Within r²SCAN-D4//ωB97X-D3(BJ), the gas-phase dissociative electron attachment e⁻ + MoOCl(OMe) → MoO(OMe)⁻ + Cl (remark: not checked against measurements) is found to have a thermochemical threshold Eth(0 K) of 3.63 eV.

MoO₂(NH)Cl₂* + H* → MoO₂(NH)Cl* + HCl* on the Mo/N-terminated β-Mo₂N(001) surface was studied in rev-vdW-DF2 (remark: this method puts whole depositions too far uphill; the program warned about an electronic state), where its reaction energy E_rxn, non-interacting separate adsorbates equals 0.79 eV.

Within HSE06 on r²SCAN geometries, a Zn atom (neighbours O at 1.93, 1.95 and 1.99 Å; nearest metal Zn at 2.89 Å; 1.93 Å from the defect) at an O vacancy (charge +1; the missing O was bonded to 4 Zn; nearest metals Zn at 1.8 Å, Zn at 1.9 Å, Zn at 2.0 Å, Zn at 2.3 Å and Ga at 3.5 Å) in amorphous In-Ga-Zn-O (In:Ga:Zn = 1:1:4) (remark: a learned potential made the glass; this form is never the stable one in HSE06) is found to have a local s spin magnetization inside the PAW sphere of 0.023 electrons, a p-electron spin moment of the atom within its PAW sphere of 0.036 electrons and a d-projected spin population within the atomic PAW sphere of 0.008 electrons.

Within LAK on r²SCAN geometries, a Ga atom (bonded to 4 O; 3.36 Å from the defect) at interstitial H (charge -1; as H on metal; nearest metals Zn at 1.6 Å, In at 2.1 Å, Zn at 2.1 Å, Ga at 3.0 Å and In at 3.2 Å) in low-density amorphous InGaZnO₄ (4.75 g/cm³) (remark: such values missed their lab check; a learned potential made the glass; usually not the lowest form at this charge; the sign means little, as η is near 1) is found to have a gallium-71 quadrupolar coupling C_Q of 23.9 MHz.

Pca2₁ ZrO₂ with 6.25% Sc on cation sites, compensated by vacancies on 1.56% of O sites (uniform cation-plane-crossing switching path through Pbcm (oxygen crosses), (001) film, ε_biax = 0%, one quasirandom Zr₃₀Sc₂O₆₃ cell) was studied in r²SCAN (remark: the same calculation in r2SCAN+rVV10 missed its lab check; real films switch at far lower fields), where its Ec,int from the path's maximum slope, forward direction equals 15.6 MV/cm and its intrinsic coercive field from max. dE/dP along the path, backward switching equals 15.4 MV/cm.

gaseous MoCp2Br⁻ (singlet, anion of: bromobis(cyclopentadienyl)molybdenum) was studied in PBE0-D3(BJ)//ωB97X-D3(BJ), where its singlet–triplet electronic energy gap (ET − ES) equals 0.34 eV.

the reaction cyclo[C(CH2CH3)(O)CHCHCHCH]* → cyclo[C(CH2CH3)(O)CCHCHCH]* + H* on Ru(10-15) was studied in harmonic transition-state theory on RPBE//rev-vdW-DF2, where its log10 of the forward rate constant in s⁻¹ at 200 °C equals 5.1, its log10 of the forward rate constant in s⁻¹ at 300 °C equals 6.5, its log10 of the forward rate constant in s⁻¹ at 400 °C equals 7.4 and its log10(k_rev/s⁻¹) at 300 °C, per site at unit coverages equals 6.3.

the formation of the C₂H₄⁺/AlBr₃⁻ ion pair in electron collisions with free AlBr₃(C₂H₄) molecules was studied in B2GP-PLYP-D3(BJ)//ωB97X-D3(BJ) (remark: not checked against measurements), where its thermochemical threshold Eth(0 K) equals 9.28 eV.

Within r²SCAN, a defect pair of substitutional indium on the gallium site and a nitrogen vacancy defect in GaN (total spin moment of 1 μB in the +2 charge state and 0 μB in the +1 charge state) (remark: one charge would lose its carrier to a band) is found to have a ΔQ (+2/+1) of 3.04 amu^½ Å and a largest single-atom relaxation between charge states +2 and +1 of 0.17 Å.

Within optB88-vdW//r²SCAN+rVV10, an inhibitor layer of aniline (bound by aniline + OH* → C6H6N* + H2O) on hydroxylated hexagonal La2O3(0001), with 10.0 OH per nm² (1.20 nm² cell) (remark: r2SCAN+rVV10 missed its lab check on layers' densities and losses; sensitive to the site; the full layer is unfavourable at 200 °C and 100 Pa; the slab has a lower form) is found to have a saturation coverage, until sites run out or further molecules gain over 0.6 eV less than the first of 3.3 molecules per nm².

the reaction Co(PF2)(PF3)2* → Co(PF3)2* + PF2* on Al/Co-terminated CoAl(110) was studied in harmonic transition-state theory on rev-vdW-DF2 (remark: this method missed its lab check on barriers; no saddle, as the path falls straight to the products), where its log10(k_rev/s⁻¹) at 300 °C, per site at unit coverages equals 7.7.

Within r²SCAN+rVV10//rev-vdW-DF2, the formation of solid RhAl from gaseous RhH(PF₃)₄ and AlH(CH₃)₂ with release of 4 PF₃(g) and 2 CH₄(g) (remark: this method missed its lab check, putting depositions too far uphill) is found to have an electronic energy change of the reaction, ΔE of -1.49 eV, a reaction Gibbs energy at 200 °C with all gaseous species at partial pressures of 1 bar of -4.07 eV, a reaction Gibbs energy at 300 °C with all gaseous species at partial pressures of 1 bar of -4.60 eV and a reaction Gibbs energy at 400 °C with all gaseous species at partial pressures of 1 bar of -5.10 eV.

Within scalar-relativistic Hartree-Fock, an isolated pair of neutral Xe and Ir atoms (lowest electronic state found, head-on collision, by centre-of-mass energy) (remark: not checked against measurements) is found to have a distance of closest approach at 300 eV of 1.032 Å, a distance of closest approach at 1000 eV of 0.770 Å and a distance of closest approach at 3000 eV of 0.566 Å.

The reaction MoOF4 → MoF4* + O* at a full inhibitor layer of acetic acid (bound by AcOH → C2H3O2* + ½ H2; 7.4 per nm²) on clean W(110) (1.48 nm² surface unit cell) was studied in rev-vdW-DF2//r²SCAN+rVV10 (remark: not checked against measurements; from a constrained structure, not a true saddle; the inhibitors move aside, over an unknown barrier), where its transition-state energy referenced to the reactants at infinite separation equals 1.63 eV and its ΔETS = ETS(with inhibitor) − ETS(without inhibitor), best site on each surface equals 5.22 eV.

A defect pair of substitutional fluorine on the oxygen site and hydrogen at an interstitial site in alpha-Al₂O₃ [R3̄c, no. 167] (charge +1, spin 1/2, about C1 symmetry, nucleus: Al with 5 O at 1.86 to 1.95 Å, 1 H at 1.93 Å and 1 F at 2.03 Å, 1.93 Å from the atom with the most spin) was studied in HSE06 (remark: this charge is never the stable one; the isotropic part lacks core polarization), where its principal ²⁷Al hyperfine coupling of smallest magnitude equals -12.8 MHz, its ²⁷Al principal hyperfine constant Aii (middle in magnitude) equals -24.1 MHz and its largest-magnitude principal component of A(²⁷Al) equals -24.8 MHz.

Within PBEsol, Mo [Im3̄m, no. 229] (under uniaxial strain perpendicular to (110), in-plane lattice parameters fixed) (remark: past the first instability in r2SCAN) is found to have a true stress σ at a tensile strain of 21% of 44.9 GPa, a true stress σ at a tensile strain of 24% of 46.3 GPa, a true stress σ at a tensile strain of 27% of 46.8 GPa, a true stress σ at a tensile strain of 30% of 46.7 GPa, a true stress σ at a tensile strain of 33% of 46.2 GPa and a true stress σ at a tensile strain of 36% of 45.3 GPa.

Within PBEsol, the perovskite phase of PbTiO₃ (P4mm symmetry, cell clamped at its zero-stress size and shape, pseudocubic a ≤ b ≤ c, single domain, T = 0 K) (remark: the same calculation in r2SCAN+rVV10 missed its lab check; functionals give different forms of the perovskite cell; the cell is polar, so this may be a frozen ferroelectric's response) is found to have an εr along b between E = −1 and +1 MV/cm of 81.0, an induced polarisation along the b axis at 1 MV/cm of 7.08 μC/cm² and a b-axis energy storage density (ESD) at 1 MV/cm of 3.52 J/cm³.

Within r²SCAN ΔSCF on r²SCAN+rVV10 geometries, an O atom (bonded to H and C, and to Co of the surface) of intact adsorbed MeOH on bare Co(0001) (coverage 1.19 per nm²) (remark: not checked against measurements) is found to have a core-level O 1s binding-energy shift (relative to O bonded to H and C in gaseous MeOH, after adding the adsorbate-free surface's work function) of -0.96 eV, an initial-state part of the O 1s shift (relative to O bonded to H and C in gaseous MeOH, after adding the adsorbate-free surface's work function) of 2.31 eV and a final-state (screening) part of the O 1s shift (relative to O bonded to H and C in gaseous MeOH, after adding the adsorbate-free surface's work function) of -3.27 eV.

An ordered monolayer of the thiol C4H10S (R-SH → RS* + ½ H2, R = butyl) on clean Ag(111) (4.63 molecules/nm², 1 per cell) was studied in BEEF-vdW on rev-vdW-DF2 geometries (remark: not checked against measurements), where its surface work function prior to functionalisation equals 4.64 eV.

Sb on Cu's site in Cu [Fm-3m] was studied in PBEsol + defect scattering theory, where its Δρ0/c in the dilute limit equals 4.50 μΩ cm per at.%.

Within rev-vdW-DF2, an ordered monolayer of the aminosilane C14H16F17NSi (O-H* + R-SiMe2(NMe2) → O-SiMe2R* + HNMe2, R = 1H,1H,2H,2H-perfluorodecyl) on (101) surface of α-cristobalite SiO₂ with a single-silanol density of 4.9 nm⁻² (2.45 molecules/nm², 2 per cell) (remark: not checked against measurements) is found to have a per-molecule reaction energy ΔEr (from the uncoated surface and gaseous reactant, ΔEr < 0 favorable) of -1.38 eV and a reaction energy per unit area relative to the uncoated surface and gas-phase molecules (negative = favorable) of -3.4 eV/nm².

Within HSE06+rVV10 on r²SCAN+rVV10 geometries, Nb single atom on defective free-standing 1H-WSe₂ monolayer with one missing W atom (binding site reached from above, in-plane periodic sheet, 80 atoms per cell excluding the adatom) is found to have an E_HOMO vs. vacuum level on the side with the atom of -4.96 eV and an E_LUMO vs. vacuum level on the side with the atom of -4.27 eV.

a free-standing (111) film of 5 cation layers cut from rhombohedral (R3) HfO2 (indexed on a 5.1 × 5.1 × 5.1 Å cell, with 2 H2O taken up on each face per 44 Å² cell, faces named by its polarization as cut) was studied in r²SCAN+rVV10 (remark: not checked against measurements; the film left that phase as it relaxed, and what it became depends on the search), where its ECoN in cation layer 1 (numbered from the positive face of the polarization) equals 6.0, its ECoN in cation layer 2 (numbered from the positive face of the polarization) equals 6.0, its ECoN in cation layer 3 (numbered from the positive face of the polarization) equals 6.1, its ECoN in cation layer 4 (numbered from the positive face of the polarization) equals 6.0 and its ECoN in cation layer 5 (numbered from the positive face of the polarization) equals 6.0.

Within r²SCAN, an O atom (bonded to 3 In; 3.00 Å from the defect) at an O vacancy holding one H (charge +1; as H on metal; the missing O was bonded to 2 In and 1 Ga; nearest metals In at 1.9 Å, In at 2.1 Å, Ga at 2.6 Å, Ga at 3.1 Å and Ga at 3.3 Å) in amorphous InGaO_x (In/Ga = 2/1) (remark: not checked against measurements; a learned potential made the glass; without the cell's charged background, about 0.2 eV higher per unit of positive charge; with the core hole its sign may differ) is found to have an initial-state O 1s core-level shift (CLS) from the mean O binding energy in the defect-free film of -0.47 eV and a defect-induced initial-state shift in the O 1s binding energy of the same atom of 0.13 eV.

Within r²SCAN, a Ga atom (neighbours O at 1.83, 1.92 and 1.96 Å; H at 2.19 Å; nearest metal Ga at 2.87 Å; 1.34 Å from the defect) with the most spin in its sphere at an O vacancy holding one H (charge 0; as H on metal; the missing O was bonded to 3 Ga; nearest metals Ga at 1.3 Å, Ga at 1.7 Å, Ga at 2.8 Å, Ga at 3.3 Å and Ga at 3.5 Å) in amorphous GaZnO_x (Ga/Zn = 5/1) (remark: a learned potential made the glass; this form is never the stable one in HSE06) is found to have a local s spin magnetization inside the PAW sphere of 0.088 electrons, a p-electron spin moment of the atom within its PAW sphere of 0.073 electrons and a d-projected spin population within the atomic PAW sphere of 0.009 electrons.

Ba₃Sn₅ [Cmcm, no. 63] (r2SCAN-relaxed structure, b < a < c) was studied in LAK + Boltzmann transport with a constant mean free path (remark: the same calculation in r2SCAN missed its lab check), where its initial slope dρ_H/dB of the ordinary Hall resistivity for B ∥ a at 295 K (negative if electron-like) equals 3.54 ×10⁻¹⁰ m³/C, its initial slope dρ_H/dB of the ordinary Hall resistivity for B ∥ b at 295 K (negative if electron-like) equals 8.99 ×10⁻¹⁰ m³/C, its ordinary Hall resistivity per unit field ρH/B at 295 K for weak B along c (negative for electron-like conduction) equals -1.52 ×10⁻¹⁰ m³/C and its direction-averaged ordinary low-field Hall coefficient RH at 295 K (negative for electrons) equals 3.67 ×10⁻¹⁰ m³/C.

A vacancy of Al next to interstitial H in wurtzite AlN [P63mc] (charge -2, Cs symmetry, local vibrational mode: the 2nd highest of 3, a bend or wag of H across its bond to N) was studied in r²SCAN, where its fraction of the mode's kinetic energy localized on the defect's H atom equals 0.84, its normalized kinetic energy distribution (KED) weight in the mode for a neighboring N atom 1.03 Å away from the defect's H equals 0.10 and its angle of the mode eigenvector to the crystallographic c axis at the defect's hydrogen atom equals 19 °.

An In atom (bonded to 6 O; 3.54 Å from the defect) at interstitial H (charge -1; as H on metal; nearest metals Ga at 1.6 Å, Ga at 2.4 Å, Zn at 2.5 Å, Zn at 3.0 Å and In at 3.5 Å) in amorphous In-Ga-Zn-O (In:Ga:Zn = 2:2:1) was studied in LAK on r²SCAN geometries (remark: such values missed their lab check, which had only other elements; a learned potential made the glass; usually not the lowest form at this charge; includes a lasting rearrangement of the glass), where its quadrupole coupling constant C_Q of ¹¹⁵In equals 280 MHz.

the gas-phase ion-pair formation e⁻ + ZrOF2 → ZrOF⁺ + F⁻ + e⁻ was studied in CCSD(T)//ωB97X-D3(BJ) (remark: not checked against measurements), where its thermochemical threshold Eth(0 K) equals 10.33 eV.

Within RPBE//rev-vdW-DF2, SiClI₂(ads) on NiSi(111) with Ni/Si termination (remark: the same calculation in rev-vdW-DF2 missed its lab check) is found to have a reaction energy of formation from gaseous HCl, SiH₄, HI and H₂ of -2.37 eV.

the EI fragmentation CF₃CF₂CHF₂ + e⁻ → [CF₃]⁺ + CHF₂CF₂ + 2e⁻ (gas phase) (parent molecule: 1,1,1,2,2,3,3-heptafluoropropane) was studied in B2GP-PLYP-D3(BJ)//ωB97X-D3(BJ) (remark: this method's mean absolute error is over its lab check's limit), where its thermochemical threshold Eth(0 K) equals 12.93 eV.

Within r²SCAN+rVV10, perovskite SrTiO3 with 1 Ba for Sr in 4 formula units ((001) film at +3% biaxial strain, space group Pmm2, pseudocubic axes a ≤ b) (remark: not checked against measurements; for one orientation of the dopants; its symmetry isn't settled; from finite fields, so perhaps 2-3% low) is found to have an ε∞ along a of 4.93, an ε∞ along b of 4.93 and a high-frequency dielectric constant along c of 5.34.